Computed values

Calculations on Na3PtIn3O8 (space group R-3m, no. 166) with r²SCAN yield a computed electronic band gap of 2.50 eV.
With HSE06, we obtain for Ag16InGa7B8Se32 (space group I-4, no. 82) a computed electronic band gap of 1.86 eV.
Calculations on BaMn2O4 (space group P21/c) with HSE06 yield a computed electronic band gap of 3.96 eV.
Calculations on BaSrCaWO6 (space group I-4, no. 82) with HSE06 yield a computed electronic band gap of 4.56 eV.
With r2SCANh, we obtain for Sc17AlMo3O36 (space group P1, no. 1) a computed electronic band gap of 3.62 eV.
With HSEsol, we obtain for Cd4BeSe5 (space group I-4, no. 82) a computed electronic band gap of 1.90 eV.
Calculations on aluminum monosulfide (space group R3m, no. 160) with r2SCAN+rVV10 yield a computed electronic band gap of 1.75 eV.
Calculations on Ga8SnSi7O28 (space group P1, no. 1) with DD-RSH-CAM with spin-orbit coupling yield a computed electronic band gap of 7.12 eV.
Calculations on dicalcium aluminate (space group Ima2, no. 46) with evGW0 yield a computed electronic band gap of 6.70 eV.
Calculations on ZrPdSn (space group F-43m) with HSE06 yield a computed electronic band gap of 0.67 eV.
Calculations on BaCdSiSe4 (space group Ama2) with evGW0 yield a computed electronic band gap of 3.89 eV.
With HSE06, we obtain for Sc2SnO (space group P63/mmc, no. 194) a computed electronic band gap of 0.00 eV.
With DD-r2SCANH with spin-orbit coupling, we obtain for Ag2Ga2SeS3 (space group C2, no. 5) a computed electronic band gap of 2.33 eV.
With r2SCANh, we obtain for CrSn7O16 (space group C2, no. 5) a computed electronic band gap of 1.98 eV.
With r²SCAN, we obtain for MgZr7Ta8C16 (space group P-1, no. 2) a computed electronic band gap of 0.00 eV.
With HSE06, we obtain for Mg32C15Sb (space group Im-3m, no. 229) a computed electronic band gap of 0.00 eV.